DFT results

Task: estimate the r²SCAN+rVV10 result for a Ni$_{3}$Si(100) (Pm-3m)/Fe$_{3}$Al$_{2}$Si$_{4}$(010) (Cmcm) stack, fit 2.
Answer: work of separation 4.87 J/m2, d$_{min}$ (film–substrate) 2.21 Å and contact potential difference Φ(film) − Φ(substrate) -0.183 eV

Task: estimate the r²SCAN+rVV10 result for a Sr$_{2}$Si(100) (Pnma)/Ge(111) (Fd-3m) stack.
Answer: work of separation 1.37 J/m2, d$_{min}$ (film–substrate) 2.66 Å and dipole-induced potential shift at the interface -2.72 eV

Task: estimate the r²SCAN+rVV10 result for P4/mmm TiAl(001) on Fm-3m CrN(100) (remark: this method failed a lab check: work of separation).
Answer: work of separation 3.76 J/m2

Task: estimate the r²SCAN+rVV10 result for a PbZrO$_{3}$(001) (Pbam)/ZnTe(100) (F-43m) stack.
Answer: work of separation 1.01 J/m2, d$_{min}$ (film–substrate) 1.91 Å and dipole-induced potential shift at the interface -0.995 eV

Q: What does r²SCAN+rVV10 give for a Ti$_{4}$O$_{5}$(101) (I4/m)/CuBS$_{2}$(101) (I-42d) stack (remark: this method failed a lab check: work of separation)?
A: The work of separation is 2.32 J/m2.

Q: What does r²SCAN+rVV10 give for an Al(100) (Fm-3m)/NdN(100) (Fm-3m) stack (remark: this method failed a lab check: work of separation)?
A: The work of separation is 1.02 J/m2.

Task: estimate the r²SCAN+rVV10 result for Fm-3m Pt(100) on Amm2 BaTiO3(100) (remark: this method failed a lab check: work of separation).
Answer: work of separation 2.09 J/m2

Q: What does r²SCAN+rVV10 give for Pnma Ca2Ge(100) on P63/mmc WSe2(0001)?
A: The work of separation is 0.585 J/m2, the d$_{min}$ (film–substrate) is 2.93 Å and the dipole-induced potential shift at the interface is -1.48 eV.

Task: estimate the r²SCAN+rVV10 result for R-3c TeO3(01-12) on P4/mbm RbAlF4(001).
Answer: work of separation 0.207 J/m2, d$_{min}$ (film–substrate) 3.13 Å and dipole-induced potential shift at the interface 1.88 eV

Task: estimate the r²SCAN+rVV10 result for a PtCoO$_{2}$(11-20) (R-3m)/W(100) (Im-3m) stack, fit 4.
Answer: work of separation 4.31 J/m2, d$_{min}$ (film–substrate) 2.00 Å and contact potential difference Φ(film) − Φ(substrate) 0.481 eV

Q: What does r²SCAN+rVV10 give for a NiF$_{2}$(101) (P4$_{2}$/mnm)/CaMgC$_{2}$O$_{6}$(10-11) (R-3) stack?
A: The work of separation is 0.871 J/m2, the d$_{min}$ (film–substrate) is 2.07 Å and the dipole-induced potential shift at the interface is 1.43 eV.

Task: estimate the r²SCAN+rVV10 result for a Fe(110) (Im-3m)/CuCrO$_{2}$(1-102) (R-3m) stack, fit 2 (remark: this method failed a lab check: work of separation).
Answer: work of separation 2.00 J/m2

Task: estimate the r²SCAN+rVV10 result for a Ca(110) (Fm-3m)/AlGaN$_{2}$(100) (Pmc2$_{1}$) [wurtzite (11-20)] stack (remark: this method failed a lab check: work of separation).
Answer: work of separation 2.00 J/m2

Task: estimate the r²SCAN+rVV10 result for F-43m GaP(100) on P4/nmm Bi2OS2(001).
Answer: work of separation 1.13 J/m2, d$_{min}$ (film–substrate) 2.15 Å and dipole-induced potential shift at the interface 1.41 eV

Q: What does r²SCAN+rVV10 give for a Sn(101) (I4$_{1}$/amd)/LaPb$_{3}$(111) (Pm-3m) stack?
A: The work of separation is 1.10 J/m2, the d$_{min}$ (film–substrate) is 3.18 Å and the contact potential difference Φ(film) − Φ(substrate) is 0.484 eV.

Task: estimate the r²SCAN+rVV10 result for a Nd$_{2}$O$_{2}$Te(103) (I4/mmm)/GaAs(110) (F-43m) stack.
Answer: work of separation 0.606 J/m2, d$_{min}$ (film–substrate) 1.96 Å and dipole-induced potential shift at the interface -0.979 eV